gaseous triplet CuH(hfac)(NH2), hfac: hexafluoroacetylacetonate by ωB97X-D3(BJ) (remark: a species has a lower, rearranged form; a species is a high-lying triplet, not what would really form) → electric dipole magnitude 5.14 D
anatase-phase TiO$_{2}$ in which 2 In and 1 W replace Ti atoms in a cell of 16 formula units, energetically preferred among sampled configurations, mechanically free, C2 structure, axes a ≤ b of the anatase parent cell by r2SCAN+rVV10 (remark: not checked against measurements; includes local shifts around the defects) → mean Ti polar displacement ⟨u$_{a}$⟩ 0.009 Å, polar displacement parallel to b averaged over titanium sites 0.009 Å, average polar displacement of Ti along c 0.000 Å